DFT results

We ran LAK on Na3SbS4 [I-43m] and found that its hole effective mass m_h* harmonically averaged over directions is 1.069 m_e.
When Sn2Zn2S3Se [P3m1] is calculated with DFT (PBEsol), the hole effective mass m_h* harmonically averaged over directions is 0.500 m_e.
We ran GFN1-xTB (tight binding) on WMoSe4 [P-6m2] ((0001) biaxial strain, ε = -1%) and found that its hole effective mass m_h* harmonically averaged over directions is 0.736 m_e, its strain energy is 2.166 meV per atom and its average in-plane stress (tensile positive) is -1.824 GPa.
We ran DFT (PBEsol) on Cd2SeTe [Cm] (-2% biaxial strain in the (001) plane) (remark: doubtful: the gap is so narrow that the bands may be inverted) and found that its hole effective mass m_h* harmonically averaged over directions is 0.114 m_e.
When Fe2GeS2Se [Pc] (-1.6% uniaxial deformation along [001]) is calculated with GLLB-SC, the hole effective mass m_h* harmonically averaged over directions is 0.529 m_e.
We ran r²SCAN+rVV10 on Pb4HgSnSe6 [P-3m1] and found that its hole effective mass m_h* harmonically averaged over directions is 0.240 m_e.
When Ta3NbO10 [Pm] ((001) biaxial strain, ε = +3.6%) is calculated with DFT-LDA (remark: doubtful), the hole effective mass m_h* harmonically averaged over directions is 5.202 m_e.
We ran DFT (PBE) on MgCdZn2Te4 [Pm] ((001) biaxial strain, ε = -0.75%) and found that its hole effective mass m_h* harmonically averaged over directions is 0.229 m_e, its strain energy is 0.897 meV per atom and its average in-plane stress (tensile positive) is -0.523 GPa.
We ran PBE+D3(BJ) on Li2GeTeO6 [R3] and found that its hole effective mass m_h* harmonically averaged over directions is 2.055 m_e.
We ran DFT (PBE) on a nanosheet of YCl3 (isotropic in-plane strain of -0.75%) and found that its hole effective mass m_h* harmonically averaged over directions is 1.562 m_e, its strain energy is 0.703 meV per atom and its mean in-plane 2D stress (positive = tensile) is -0.195 N/m.
We ran DFT (PBEsol) on PbSrHfSnO6 [P4/mmm] and found that its hole effective mass m_h* harmonically averaged over directions is 1.458 m_e.
We ran rev-vdW-DF2 on a nanosheet of Sn2Ge2SeTe3 (isotropic in-plane strain of +1.6%) and found that its hole effective mass m_h* harmonically averaged over directions is 0.155 m_e, its strain energy is 3.492 meV per atom and its mean in-plane 2D stress (positive = tensile) is 1.452 N/m.